Simulation summary

## rhombohedral Ba3MgC4N8 (space group R-3m)
PET-OMAD-S (machine-learned potential) results
E_form: -0.73 eV/atom

## Cu6AuAl (space group P-6m2)
HSE results
remark: doubtful: it includes the strain energy of another functional's geometry
E_form: -0.11 eV/atom

## orthorhombic Ga2AlAs3 (space group C222)
rSCAN results
remark: doubtful: it includes the strain energy of another functional's geometry
E_form: -0.52 eV/atom

## monoclinic PbHg2S3 (space group Cc)
AM05 results
remark: doubtful: it includes the strain energy of another functional's geometry
E_form: -0.17 eV/atom